compound & symmetry & case & theory & remark & result \\
\hline
oxygen-deficient Al-doped rutile TiO$_{2}$ (2 Ti-site Al and 1 O vacancy in 16 f.u.) & - & lowest arrangement found, (110) film at -2% biaxial strain, space group Fmm2, the ideal rutile cell's axes a ≤ b & DFT-PBEsol & not checked against measurements; the rutile cell can't hold a distortion that may lower it; for one orientation of the dopants; undoped rutile TiO2 comes out much too soft; includes local shifts around the defects & mean Ti polar displacement ⟨u$_{a}$⟩ 0.001 Å; average Ti polar off-centering along b 0.001 Å; mean Ti polar displacement ⟨u$_{c}$⟩ 0.000 Å; ionic polarisation (point-charge model, formal valences) 0.8 μC/cm2 \\
an extra Mo atom in amorphous Ga2O3 & - & charge +4, mean over cells & DFT-r2SCAN & a learned potential made the glass & QTAIM charge of Mo at the start of migration 2.31 e; M$_{tot}$ (initial state of migration) 2 μB; Mo nearest-neighbor distance before migration 1.93 Å; initial-state strain energy of the glass matrix for migration 7.43 eV \\
(0001) surface of ruthenium with a quarter monolayer of oxygen in a (2×2) array of hcp hollows, following uptake of 4.0 chlorine atoms per square nanometer & - & simulation cell with a 1.01 nm² cross-section parallel to the surface & RPBE//r²SCAN+rVV10 & a rebuilt layer, which a real surface needn't reach; r2SCAN+rVV10 missed its lab check on level shifts & work function 5.02 eV; Φ(modified) − Φ(unmodified) 0.02 eV \\
F adatom on clean Re(0001) & - & areal density of adsorbates: 0.95 nm⁻² & r²SCAN+rVV10 & - & adsorbate charge state from Bader charge analysis (net charge, electron gain negative) -0.70 e; work function change upon adsorption -0.01 eV; size of the Hirshfeld-partitioned spin moment on the adsorbed species 0.00 μB \\
OH-terminated m-HfO$_{2}$($\bar{1}$11) (terminal OH: 2.3 nm⁻², bridging OH: 2.3 nm⁻²) & - & C atom (in C3H9HfNO; bonded to 2 H, N and C) of the adsorbed product of the step (O)2Hf(NEtMe)2* + H2O → (O)2Hf(NEtMe)(OH)* + HNEtMe (earlier: Hf(NEtMe)4 binds at O-H and loses NEtMe as HNEtMe, then the grafted group loses NEtMe as HNEtMe to another O-H), adsorbed at an areal density of 0.76/nm² & PBEsol ΔSCF on r²SCAN+rVV10 geometries & not checked against measurements; the product may have lower forms & C 1s XPS peak shift in binding energy, referenced to C with bonds to 2 H, N and C in Hf(NEtMe)4 vapour -0.07 eV \\
SiO2 & P3121 & α-quartz structure, in biaxial tension in (11-20), equal strains in the plane, free along its normal & DFT-r2SCAN & past the peak, where the crystal may have given way; past the first instability in r2SCAN & mean in-plane Cauchy stress at a biaxial strain of 27% 38.6 GPa \\
gaseous RuH2Cl2 & - & name: dichlorodihydridoruthenium & r²SCAN-D4//ωB97X-D3(BJ) & not checked against measurements & vertical ionisation energy (VIE) 9.74 eV; first adiabatic ionization energy (cation relaxes to a rearranged structure) 9.28 eV; VEA 2.16 eV; adiabatic electron affinity 2.39 eV; anion vertical electron detachment energy (VEDE) 2.64 eV \\
adsorbate-free Cu(111) & - & C atom (bonded to F and 2 C, and to Cu of the surface; one of 2 alike) of intact adsorbed hexafluorobutadiene, adsorbed at an areal density of 1.14/nm² & r²SCAN ΔSCF on r²SCAN+rVV10 geometries & not checked against measurements & core-level C 1s binding-energy shift (relative to C bonded to 2 C and F in gaseous C4F6, after adding the adsorbate-free surface's work function) -3.07 eV; initial-state part of the C 1s shift (relative to C bonded to 2 C and F in gaseous C4F6, after adding the adsorbate-free surface's work function) 0.30 eV; final-state (screening) part of the C 1s shift (relative to C bonded to 2 C and F in gaseous C4F6, after adding the adsorbate-free surface's work function) -3.37 eV \\